{"compound": "3C-silicon carbide", "space_group": "F-43m", "system": "I at the C position (I_C), q = +3", "method": "HSE06 (partly with r²SCAN force constants) + T-matrix", "remark": "not checked against measurements; the defect's scattering is probably a little low; a charged defect's resonance can depend on the cell's size; from a small supercell, whose images affect the defect strongly", "lowest resonance frequency of phonon scattering from scattering phase shifts, sharp and broad resonances alike [THz]": 4.0}
{"compound": "ZnInGaO₄ (indium gallium zinc oxide)", "space_group": "R3m", "system": "Nb at the In position (Nb_In), ordered structure, +2 charge state", "method": "r²SCAN + T-matrix", "remark": "not checked against measurements; the defect's scattering is probably a little low; a charged defect's resonance can depend on the cell's size; the change in the bonds probably reaches beyond the atoms calculated; the real, disordered material conducts heat much less well", "lowest resonance frequency of phonon scattering from scattering phase shifts, sharp and broad resonances alike [THz]": 2.0}